DFT results

| Crystal | Space group | Case | Theory | Calculated VBM–CBM gap [eV] | measured |
|---|---|---|---|---|---|
| Ti$_6$InSn intermetallic | P$\bar{6}$m2 | fixed Ti$_6$InGe cell | HISS | 0.0 | - |
| HfSnSe4 | C2/m | - | PBEsol+SOC | 0.0 | - |
| K3Ag3As2 | R-3m | - | DFT (PBEsol) | 1.0 | - |
| RbMg3ZnPAs2 | Pmm2 | - | r2SCANh | 2.0 | - |
| Ru3AlNi2 | P3m1 | - | DFT (PBEsol) | 0.0 | - |
| calcium aluminum telluride (CaAl$_2$Te$_4$) | P4/nbm | +0.5% (001) biaxial strain | r2SCAN+D4 | 1.7 | - |
| lead tin sulfide (PbSn$_4$S$_5$) | R$\bar{3}$m | - | DFT-LDA | 0.0 | - |
| Pt | I4/mmm | - | HSE06 hybrid DFT | 0.0 | Pt (phase not stated): band gap = 0 eV (a metal, no gap) |